| compound | symmetry | method | binding energy of the lowest direct exciton [eV] | energy of the lowest bright exciton [eV] | refractive index at 589 nm with excitons |
|---|---|---|---|---|---|
| Pb₂SrO₂Cl₂ | C2/m | HSE06+BSE | 0.567 | 2.947 | 2.230 |